Calculated properties

MgPtPd4 in Cmmm, (010) surface, 17.4 Å film by r²SCAN -> average nearest-neighbour interatomic distance 2.738 Å, extent of the slab's atomic coordinates along the surface normal 15.50 Å, minimum nearest-neighbour distance 2.720 Å
FeNb2O6 (iron niobium oxide) in C2/m, (010) face, d_slab = 3.7 Å by HSE -> average nearest-neighbour interatomic distance 1.842 Å, extent of the slab's atomic coordinates along the surface normal 2.192 Å, minimum nearest-neighbour distance 1.777 Å